Calculated properties

Q: What does RPBE on r2SCAN+rVV10 geometries give for a short-circuited IrO2(100)/Hf0.5Zr0.5O2(001)/IrO2(100) capacitor with a polar Pca2_1 film and O-terminated electrodes (8 cation planes thick, ordered alloy, rutile IrO2 strained to fit the film, abrupt single-domain model, polarization counted from cubic fluorite, with 1/2 N added for each outermost cation at its top interface, polarized toward the top interface) (remark: not checked against measurements; the reference film became distorted at an interface; includes any change in the interface's reconstruction)?
A: The energy of the N-enriched interface relative to the stoichiometric one (N2 reservoir at 0 K, no corrections) is 2.11 eV per N added.